Calculated properties

formula  symmetry  method  result
K2MoO2S2  C2/c  r²SCAN+rVV10  electrons per atom (filled shells, K 3p) 6.0; band centre from the valence band top (filled shells, K 3p) -12.46 eV; electrons per atom (filled shells, Mo 4d) 4.1; band centre from the valence band top (filled shells, Mo 4d) -4.04 eV; electrons per atom (filled shells, O 2p) 4.7; band centre from the valence band top (filled shells, O 2p) -3.29 eV
Pb<sub>2</sub>LiKBr<sub>6</sub>  R3  r²SCAN+rVV10  electrons per atom (filled shells, K 3p) 6.0; band centre from the valence band top (filled shells, K 3p) -12.38 eV; electrons per atom (filled shells, Pb 6s) 2.0; band centre from the valence band top (filled shells, Pb 6s) -6.67 eV; electrons per atom (filled shells, Pb 6p) 1.4; electrons per atom (filled shells, Br 4p) 5.5
MnC₁₀O₂N₈H₈  P1̄, No. 2  r²SCAN+rVV10  electrons per atom (filled shells, N 2p) 3.2; band centre from the valence band top (filled shells, N 2p) -4.89 eV; electrons per atom (filled shells, H 1s) 0.6; band centre from the valence band top (filled shells, H 1s) -6.22 eV
Ru<sub>2</sub>HfSc  P4/mmm  r2SCAN  electrons per atom (filled shells, Sc 3d) 1.8; band centre from the Fermi level (filled shells, Sc 3d) -1.81 eV; electrons per atom (filled shells, Hf 5d) 2.9; band centre from the Fermi level (filled shells, Hf 5d) -2.43 eV; electrons per atom (filled shells, Ru 4d) 7.5; band centre from the Fermi level (filled shells, Ru 4d) -1.96 eV
OsAgTlCl<sub>6</sub>  C2  r²SCAN+rVV10  electrons per atom (filled shells, Tl 6s) 1.9; band centre from the valence band top (filled shells, Tl 6s) -4.11 eV; electrons per atom (filled shells, Tl 6p) 0.8; electrons per atom (filled shells, Ag 4d) 9.9; band centre from the valence band top (filled shells, Ag 4d) -2.35 eV; electrons per atom (filled shells, Os 5d) 6.1
KAm2NbO6  C2/m  r2SCAN  electrons per atom (filled shells, K 3p) 5.9; band centre from the valence band top (filled shells, K 3p) -14.11 eV; electrons per atom (filled shells, Am 6d) 1.1; band centre from the valence band top (filled shells, Am 6d) -4.58 eV; electrons per atom (filled shells, Am 5f) 6.2; band centre from the valence band top (filled shells, Am 5f) -0.69 eV
C27H20Br2O3  P1  r²SCAN+rVV10  electrons per atom (filled shells, C 2p) 2.8; band centre from the valence band top (filled shells, C 2p) -4.68 eV; electrons per atom (filled shells, H 1s) 0.7; band centre from the valence band top (filled shells, H 1s) -5.33 eV; electrons per atom (filled shells, O 2p) 4.6; band centre from the valence band top (filled shells, O 2p) -3.44 eV
La3Ag2Sn4  C2/m  r2SCAN  electrons per atom (filled shells, La 5d) 2.2; band centre from the Fermi level (filled shells, La 5d) -2.11 eV; electrons per atom (filled shells, La 4f) 0.1; band centre from the Fermi level (filled shells, La 4f) -1.59 eV; electrons per atom (filled shells, Ag 4d) 9.8; band centre from the Fermi level (filled shells, Ag 4d) -5.23 eV
Cu2GaSeS2  Cc  r2SCAN  electrons per atom (filled shells, Cu 3d) 9.6; band centre from the Fermi level (filled shells, Cu 3d) -2.19 eV; electrons per atom (filled shells, Ga 4s) 1.0; band centre from the Fermi level (filled shells, Ga 4s) -7.93 eV; electrons per atom (filled shells, Ga 4p) 1.7; electrons per atom (filled shells, Se 4p) 4.6
GaTi<sub>2</sub>Si  P2<sub>1</sub>/m  r2SCAN  electrons per atom (filled shells, Ti 3d) 3.0; band centre from the Fermi level (filled shells, Ti 3d) -1.59 eV; electrons per atom (filled shells, Ga 4s) 1.1; band centre from the Fermi level (filled shells, Ga 4s) -6.96 eV; electrons per atom (filled shells, Ga 4p) 2.5; band centre from the Fermi level (filled shells, Ga 4p) -3.15 eV
Ir<sub>7</sub>Lu<sub>4</sub>Ge<sub>6</sub>  Im-3m  r2SCAN  electrons per atom (filled shells, Lu 5d) 2.2; band centre from the Fermi level (filled shells, Lu 5d) -3.78 eV; electrons per atom (filled shells, Lu 4f) 14; band centre from the Fermi level (filled shells, Lu 4f) -4.74 eV; electrons per atom (filled shells, Ir 5d) 8.0; band centre from the Fermi level (filled shells, Ir 5d) -3.09 eV
FeF<sub>3</sub>  C2/m  r²SCAN+U+rVV10  electrons per atom (filled shells, Fe 3d) 5.5; band centre from the valence band top (filled shells, Fe 3d) -5.07 eV; electrons per atom (filled shells, F 2p) 5.7; band centre from the valence band top (filled shells, F 2p) -2.21 eV
Cu<sub>2</sub>Y<sub>2</sub>La  P4/mbm  r2SCAN  electrons per atom (filled shells, Cu 3d) 9.7; band centre from the Fermi level (filled shells, Cu 3d) -3.21 eV
Al<sub>2</sub>Ni<sub>6</sub>Gd<sub>3</sub>  Im-3m  r2SCAN  electrons per atom (filled shells, Al 3p) 2.3; band centre from the Fermi level (filled shells, Al 3p) -3.15 eV
RuMnNb<sub>2</sub>  P4/mmm  r2SCAN  electrons per atom (filled shells, Nb 4d) 4.1; band centre from the Fermi level (filled shells, Nb 4d) -3.32 eV; electrons per atom (filled shells, Mn 3d) 5.9; band centre from the Fermi level (filled shells, Mn 3d) -2.38 eV; electrons per atom (filled shells, Ru 4d) 7.3; band centre from the Fermi level (filled shells, Ru 4d) -3.48 eV
InPt<sub>2</sub>RhY<sub>3</sub>Ge<sub>2</sub>  Amm2  r2SCAN  electrons per atom (filled shells, Y 4d) 2.1; band centre from the Fermi level (filled shells, Y 4d) -2.80 eV; electrons per atom (filled shells, Rh 4d) 8.4; band centre from the Fermi level (filled shells, Rh 4d) -2.59 eV; electrons per atom (filled shells, Pt 5d) 9.0; band centre from the Fermi level (filled shells, Pt 5d) -3.59 eV
RhLa<sub>4</sub>PSe<sub>2</sub>  P2/m  r²SCAN+rVV10  electrons per atom (filled shells, P 3p) 3.8; band centre from the Fermi level (filled shells, P 3p) -2.57 eV; electrons per atom (filled shells, Se 4p) 4.5; band centre from the Fermi level (filled shells, Se 4p) -4.00 eV
TiLi<sub>3</sub>NaS<sub>4</sub>  P-43m  r2SCAN  electrons per atom (filled shells, Ti 3d) 2.7; electrons per atom (filled shells, S 3p) 5.0; band centre from the valence band top (filled shells, S 3p) -1.35 eV
Cr3Rh4Ge  I4/mmm  r2SCAN  electrons per atom (filled shells, Ge 4p) 2.8; band centre from the Fermi level (filled shells, Ge 4p) -4.40 eV
IrNi<sub>2</sub>MgO<sub>6</sub>  R3  r²SCAN+U  electrons per atom (filled shells, Ni 3d) 8.2; band centre from the valence band top (filled shells, Ni 3d) -3.06 eV; electrons per atom (filled shells, Ir 5d) 6.1; band centre from the valence band top (filled shells, Ir 5d) -4.82 eV; electrons per atom (filled shells, O 2p) 5.1; band centre from the valence band top (filled shells, O 2p) -3.62 eV
Ta<sub>5</sub>Ti<sub>2</sub>  I4/mmm  r2SCAN  electrons per atom (filled shells, Ti 3d) 2.9; band centre from the Fermi level (filled shells, Ti 3d) -1.10 eV; electrons per atom (filled shells, Ta 5d) 4.1; band centre from the Fermi level (filled shells, Ta 5d) -1.71 eV
ZnTlRb<sub>2</sub>Cl<sub>5</sub>  I4/mcm  r²SCAN+rVV10  electrons per atom (filled shells, Rb 4p) 6.0; band centre from the valence band top (filled shells, Rb 4p) -8.89 eV; electrons per atom (filled shells, Tl 6s) 2.0; band centre from the valence band top (filled shells, Tl 6s) -3.16 eV; electrons per atom (filled shells, Tl 6p) 0.7; electrons per atom (filled shells, Zn 3d) 10
Cd<sub>3</sub>Cs<sub>7</sub>Br<sub>13</sub>  I4/mcm  r²SCAN+rVV10  electrons per atom (filled shells, Cs 5p) 6.0; band centre from the valence band top (filled shells, Cs 5p) -6.56 eV; electrons per atom (filled shells, Cd 4d) 10; band centre from the valence band top (filled shells, Cd 4d) -7.06 eV; electrons per atom (filled shells, Br 4p) 5.7; band centre from the valence band top (filled shells, Br 4p) -1.00 eV
AgCu<sub>2</sub>Pd<sub>5</sub>La<sub>2</sub>  P4/mbm  r2SCAN  electrons per atom (filled shells, Cu 3d) 9.7; band centre from the Fermi level (filled shells, Cu 3d) -3.34 eV; electrons per atom (filled shells, Ag 4d) 9.8; band centre from the Fermi level (filled shells, Ag 4d) -4.72 eV